Within r²SCAN, rhombohedral Tb2Rh3Ge (R-3m) (remark: 4f moments left out) is found to have a magnetic moment of 0.00 Bohr magnetons per atom.